Simulation summary

We ran mBEEF on monoclinic Mg₂ZnSSeTe (space group C2) (remark: doubtful: it includes the strain energy of another functional's geometry) and found that its enthalpy of mixing ΔH_mix from the Imm2 end members Mg₃SSeTe and Zn₃SSeTe is -6.192 meV per atom.

We ran optB88-vdW on monoclinic Mg₃Zn₃S₂Se₂Te₂ (space group C2) (remark: doubtful: it includes the strain energy of another functional's geometry) and found that its enthalpy of mixing ΔH_mix from the Imm2 end members Mg₃SSeTe and Zn₃SSeTe is -16.21 meV per atom.